DFT results

At the r²SCAN+rVV10 with HSE06 band edges level, the Te_Sb defect in Sb8Se3S9 in P-1 (most favourable growth environment for this defect, position 2i, (x, y, z) = (0.05, 0.47, 0.35)) shows a defect formation energy at the valence band maximum (q = +1) of -0.40 eV, a defect formation energy at the valence band maximum (q = 0) of 0.94 eV and a defect formation energy at the valence band maximum (q = -1) of 1.50 eV.
According to r²SCAN with HSE06 band edges, the N_O defect in BaGa2Si2O8 in C2/c (8f (0.14, 0.12, 0.73), growth conditions giving the lowest defect formation energy) has an E_form (E_F at midgap) of 2.62 eV.
At the r²SCAN level, a (0001)-oriented Sc5Ge3S surface in P6_3/mcm (top layer half a layer of Sc2S, then Sc3Ge3) shows a work function of 3.1 eV.
According to HSE, a chemically disordered alloy of V0.25Mg0.75S in Fm-3m has a calculated band gap E_g of 3.0 eV.
According to r²SCAN with HSE06 band edges, Mg on Ga's site in In3GaO6 in Ia-3 (in the growth that favours it most) (remark: further charges may be stable) has an E_form (E_F at midgap) of 1.30 eV.
According to r²SCAN+rVV10 with HSE06 band edges, Se on Sb's site in anti-Ruddlesden-Popper Ca4Sb2O in I4/mmm (in the growth that favours it most) has a defect formation energy at the valence band maximum (q = +1) of -0.75 eV and a defect formation energy at the valence band maximum (q = 0) of 0.78 eV.
According to r²SCAN, the (001) surface of RhCuGa2 in Cmme (ending in half a plane of Ga over Rh) has a γ_surf of 1.7 J m-2.
According to r²SCAN, the (0001) surface of Mg3N2 in R-3c (ending in N over 3 Mg, from the bulk band edges) has an E_vac − E_VBM of 5.4 eV.
At the HSE level, a chemically disordered alloy of SrMo0.35W0.65O4 in I4_1/a shows a separation between the VBM and the conduction-band edge close to wave vector (0.36, 0.54, 0) of 5.65 eV.
According to r²SCAN+U, a (1-11)-oriented CaLaFeSbO6 surface in P1 (top layer O, then O and La, from the bulk band edges) has an E_vac − E_VBM of 4.2 eV.
At the r²SCAN+U level, a (001)-oriented Ti2Si2O7 surface in C2/m (top layer O, then Si, from the bulk band edges) shows a CBM depth below vacuum of 7.7 eV.
At the HSE level, Ti_Al-Y_Al in alpha-Al2O3 shows a double acceptor level (−1/−2) above E_v of 7.98 eV and a double acceptor level (−1/−2) below E_c of 0.12 eV.
According to r²SCAN+rVV10 with HSE06 band edges, Te on Bi's site in CaMg2Bi2 in P-3m1 (remark: further charges may be stable) has a donor level (+1/0) above E_v of 1.11 eV and a donor level (+1/0) below E_c of 0.01 eV.
At the r²SCAN+rVV10 with HSE06 band edges level, the Mg_Y defect in YGaS3 in Ama2 shows an emission FWHM at room temperature for electron capture in charge state 0 of 0.46 eV.
At the r²SCAN with HSE06 band edges level, N on O's site in YScO3 in Ibca (site 16f at 0.12 0.11 0.16) shows a number of unpaired electrons (q = +3) of 2, a number of unpaired electrons (q = +2) of 1, a number of unpaired electrons (q = +1) of 0.00, a number of unpaired electrons (q = 0) of 1 and a number of unpaired electrons (q = -1) of 0.00.
At the HSE level, a (111)-oriented half-Heusler YNiSb surface (top layer Sb, then Ni, from the bulk band edges) shows a CBM depth below vacuum of 4.7 eV.
According to r²SCAN with HSE06 band edges, the Ge_i defect in Ge(SO3)2 in P2_1/c (remark: further charges may be stable) has a FWHM at room temperature of the luminescence from hole capture by a centre of charge 0 of 0.72 eV.
At the r²SCAN with HSE06 band edges level, the F_Se defect in AgAlSeS in Cc (Δμ at the growth limit of lowest defect ΔH_f) shows a defect formation energy at the valence band maximum (q = +1) of 0.34 eV and a defect formation energy at the valence band maximum (q = -1) of 4.21 eV.
According to r²SCAN, boron diffusing interstitially in Cu has an energy barrier for three-dimensional migration of 0.93 eV.
At the r²SCAN with HSE06 band edges level, the Al_Be defect in BeZnGe2As4 in I-4 (Δμ at the growth limit of lowest defect ΔH_f) shows an E_form (E_F at midgap) of 0.48 eV.
At the r²SCAN level, a (10-12)-oriented GdZnGa surface in P6_3/mmc (top layer ZnGa, then 2 Gd) shows an out-of-plane displacement of outer zinc atoms (positive away from the slab centre) of -0.32 Å and an out-of-plane displacement of outer gallium atoms (positive away from the slab centre) of -0.23 Å.
According to r²SCAN, Ga_Ge-V_O in argutite (GeO2) has a metastable donor level (+1/0) above E_v of 2.15 eV and a metastable acceptor level (0/−1) above E_v of 1.86 eV.
According to r²SCAN+rVV10, a (01-18)-oriented Sn3Se4 surface in R-3m (top layer Sn, then Se) has a γ_surf of 0.3 J m-2.
At the HSE level, Ta on Hf's site next to a vacancy of Zr in HfZrO4 in Pc (an ordered alloy) (remark: some electrons of Ta_Hf–v_Zr(-7) may be the host's own; Ta_Hf–v_Zr(-7) may not be converged; Ta_Hf–v_Zr can rearrange into a lower defect; shallow levels aren't counted) shows a lowest stable net charge of -7 e.